Simulation summary

r2SCAN meta-GGA run on tetragonal CHfNTi [P4mm], boron substitutional on carbon (B_{C}) (site 1 of 3), 1 in every 12 substituted finished: a = 3.147 angstrom, unit-cell edge length c = 13.42 angstrom, ⟨d⟩ from the doped site to its 6 NNs = 2.229 angstrom, lattice volume change on a per-atom basis = 0.429 %
BEEF-vdW run on orthorhombic Ca2O4Zr [Pbam], hydrogen substitutional on oxygen (H_{O}) (5-fold site), 1 in every 16 substituted finished: total spin magnetic moment of the cell = 0.996 μ_B, largest local spin magnetic moment μ_spin = 0.289 μ_B
HSEsol run on cubic Cl6NbRb2 [Fm-3m], oxygen substitutional on chlorine (O_{Cl}), 1 in every 24 substituted (remark: doubtful: the cells may be in different spin or electronic states, so their differences needn't come from the stated change) finished: near-Fermi-level density of states (DOS, window half-width ≈ 0.4 eV) = 0.376 states/eV per atom
DFT (PBEsol) run on BiCuO3, (100)-oriented slab, ≈10-Å-thick layer with the outermost Bi substituted by As, indices in the ordered crystal's lattice basis finished: ionization potential (IP) = 6.49 eV
BEEF-vdW run on tetragonal AsAuSr [I41md] (remark: doubtful: it includes the strain energy of another functional's geometry) finished: ΔHf = -0.84 eV/atom
r2SCAN+D3(BJ)-ATM run on RuO2 [Pa-3], P substituting for Ru, 1 in 8 finished: substitutional energy = -0.47 eV
PBEsol+D3(BJ) run on tetragonal H6NO4P, silicon substitutional on phosphorus (Si_{P}), 1 in every 4 substituted (remark: doubtful: the cell's symmetry or starting geometry may have kept it from a lower structure) finished: largest local spin magnetic moment μ_spin = 0.094 μ_B
DFT (PBEsol) run on rhombohedral Al2CoFe4 [R-3m] finished: wavenumber of the lowest-lying optical phonon at the Brillouin zone centre (negative if imaginary) = 170.1 cm⁻¹